Computed values

Within r2SCAN on HSE06 geometries, a N–N defect pair (Nᵢ–Nᵢ) in monoclinic HfO₂ (charge -1, spin 1/2, about Ci symmetry, nucleus: O with 4 Hf at 2.13 to 2.24 Å, 3.97 Å from the atom with the most spin, mean of 2 alike) is found to have a quadrupolar coupling constant χ of oxygen-17 of 0.56 MHz and a Voronoi spin population of the atom of 0.008 electrons. A surface Ta atom (bonded to H and 5 N, and to Si of the adsorbate; 0.6 Å below the adsorbate-free surface's top heavy atom; one of 2 alike) beside reacted Si2H6 (split into 2 × SiH3 (on Ta)) on adsorbate-free cubic-phase TaN(100) with structural distortion (surface coverage 0.65 nm⁻²) was studied in RPBE ΔSCF on r2SCAN+rVV10 geometries (remark: its lab check passed, but had no case like this; the thin slab distorts; the surface is metastable, as it has a lower form; the slab is probably too thin, so it may be 0.4 eV off; other products may be lower), where its ΔBE(Ta 4f7/2) vs. the substrate peak equals -0.26 eV. Within ωB97M-V//ωB97X-D3(BJ), gaseous TiCpMe (name: (cyclopentadienyl)(methyl)titanium) (remark: not checked against measurements) is found to have a vertical ionization potential of 6.32 eV, an adiabatic ionization energy (AIE) of 6.21 eV and a vertical electron affinity (VEA) of 0.05 eV. A C atom (in C3H6O2; bonded to 2 H and 2 C) of reacted EtCOOH (inserted into a surface Si-Si bond) on Si(100)-(2×1), with one H on each dimer atom (coverage 0.85 per nm²) was studied in HSE06 ΔSCF on r2SCAN+rVV10 geometries (remark: not checked against measurements; other products may be lower), where its core-level C 1s binding-energy shift (relative to C bonded to 2 H and 2 C in gaseous EtCOOH) equals -1.76 eV.